{"compound": "Au2Zn3", "space_group": "Fdd2", "method": "r2SCAN", "atomic volume [Å³ per atom]": 15}
{"compound": "InGa5TeSe5", "system": "neutral In-on-Ga antisite (site 1 of 5) in a sheet, 36-atom cell", "method": "HISS", "remark": "doubtful", "VBM depth below vacuum [eV]": 6.3}
{"compound": "Sr2Al7Si", "space_group": "P-4m2", "method": "r2SCAN", "a-axis length [Å]": 4.481, "c-axis length [Å]": 10.93}
{"compound": "Ag2HgSnS3Se", "space_group": "Cm", "system": "O_{S} (site 1 of 2), 1 of 12 replaced", "method": "HSE06", "calculated largest energy gap near the Fermi level [eV]": 0.702, "calculated electronic gap between occupied and empty levels [eV]": 0.702}
{"compound": "ordered Ge0.25Si0.75", "space_group": "P-4m2", "system": "In_{Ge} (site 1 of 2), 1 of 12 replaced", "method": "PBEsol", "energy of substitution [eV]": 1.2}
{"compound": "Mg2CoAl3", "space_group": "P6_3/mmc", "system": "neutral V_{Al}, 36-site supercell, all Δμ = 0 relative to the elemental phases", "method": "HSE06", "remark": "doubtful: it includes the strain energy of another functional's geometry", "formation enthalpy [eV]": 1.2}
{"compound": "Ti3GaC", "space_group": "C2/m", "method": "PBEsol", "density of states within about 0.2 eV of the Fermi energy [states/eV per atom]": 0.812, "G_VRH [GPa]": 95.24, "E_VRH [GPa]": 235.2, "ν (Hill average)": 0.234, "longitudinal wave velocity of the polycrystalline aggregate [km/s]": 7.140, "polycrystalline shear wave velocity [km/s]": 4.205}
{"compound": "VFe4Pt5(110) surface", "space_group": "P4/mmm", "system": "d_slab = 7.6 Å", "method": "PBEsol", "remark": "doubtful", "magnetization M [μ_B/atom]": 1.2}